compound  space group  case  theory  remark  result  experimental value
Ti3MoCo4  R-3m, #166  -  DFT (PBEsol)  -  atomic volume 13 Å³/atom  -
PbGe3SSe3  Cm, #8  under uniaxial strain of -2.25% in the [010] direction, other dimensions fixed  HSE06 hybrid DFT  -  mean distance to the closest neighbouring atom 2.622 angstrom; minimum first-shell coordination distance d_min of Se 2.563 angstrom; largest Se–ligand distance in the first coordination shell 3.440 angstrom  -
Cu2NbVO6  R3, #146  uniaxially strained by -4.5% along [0001]  DFT (PBEsol)  doubtful  average electron effective mass 2.18 mₑ  -
Fe13Ge3  Pm-3m  -0.75% biaxial strain in the (001) plane  DFT (PBEsol)  -  net magnetization 1.5 μ_B/atom  -
Ag10Au2In3Sn  Pmmm, #47  -  MACE-MPA-0 (machine-learned potential)  -  minimum optical phonon frequency ω_min at the Γ point (imaginary modes negative) 39.78 1/cm  -
HfO2  Pmn21  +3.38% shear strain between [100] and [010]  r2SCAN meta-GGA  doubtful  direction-averaged hole mass mh (harmonic mean) 3.269 mₑ  -
InN  F-43m  -  HSE06 hybrid DFT  -  calculated bandgap energy 0.5 eV  band gap = 0.61 eV (zincblende, direct)
Ir3Te4  R-3m, #166  ε_biax = +1.6% in the (11-20) plane  r2SCAN meta-GGA  -  atomic volume 24 Å³/atom  -
Sr4Hg3Ga  Pmm2, #25  -  PET-MAD-S 1.6 (machine-learned potential)  without LO-TO splitting  highest optical phonon frequency at Γ 127 1/cm  -
Pd3SnSSe4  P3m1, #156  -  HSE06 hybrid DFT  -  electronic DOS in a window of about ±0.2 eV centered on the Fermi energy 0.273 states/eV per atom  -
Cd3S2Te  Cm  P1 order  r2SCAN meta-GGA  -  energy relative to the ordered Imm2 structure 11.93 meV per atom  -
BaCr2O5  Pmmn, #59  under uniaxial strain of +4.5% in the [001] direction, other dimensions fixed  HSE06 hybrid DFT  doubtful: the result may have an error that comes from the set-up or the analysis  maximum local spin moment 1.646 μ_B  -
Ba3Lu2S6  I4/mmm, #139  -  HSE06 hybrid DFT  -  calculated bandgap energy 2.4 eV  -
HfNb2MoAs4  Pmm2, #25  at the lattice parameters of TaNb2MoAs4  SCAN  doubtful: the average over energy may be far from the value at the Fermi level itself, and can even change the other way  electronic DOS in a window of about ±0.2 eV centered on the Fermi energy 0.259 states/eV per atom  -
BaSrPdAg3Ga4  I212121, #24  uniaxially strained by +4.5% along [001]  N12  -  electronic DOS in a window of about ±0.4 eV centered on the Fermi energy 0.548 states/eV per atom  -
Sc2GeS4  Fd-3m  -  DFT (PBEsol)  -  minimum optical phonon frequency ω_min at the Γ point (imaginary modes negative) 96.73 1/cm  -
Al2Te3  I41md  -  DD-r2SCANH  -  calculated minimum direct energy gap 3.067 eV  Al2Te3 (wurtzite, P63mc): optical gap = 2.2 eV (300 K)
Mg4Ta4FeRu3Ni4  P-43m, #215  -  r2SCAN meta-GGA  -  crystallographic density Dx 10.28 g/cm^3; mean distance to the closest neighbouring atom 2.630 angstrom; length of lattice vector a 6.114 angstrom; mean bond length between the Ta site and its 14 nearest neighbours 2.823 angstrom  -
B1 TaC  -  under uniaxial strain of +1.6% in the [110] direction, other dimensions fixed  MGGAC  -  calculated bandgap energy 0.0 eV  -
CsTlSnF6  P312, #149  -  PBEsol+D3(BJ)  doubtful: it relaxed to a cell whose proportions differ from the given one's by over 8%  atomic volume 20 Å³/atom  -
Na2Ge2Se5  P21/c, #14  -  vdW-DF-C09  -  average electron effective mass 0.27 mₑ  -
HfSn2SSe5  P3m1  -  B3PW91  -  calculated bandgap energy 1.6 eV  -
LaSH  P-6m2, #187  -  DD-r2SCANH  -  calculated minimum direct energy gap 3.705 eV  -
TaNi3  Pmmn, #59  uniaxially strained by +1% along [100]  EAM (force field)  -  strain-induced change in total energy 0.910 meV per atom; stress along the uniaxial loading direction (positive for tension) 2.462 GPa  -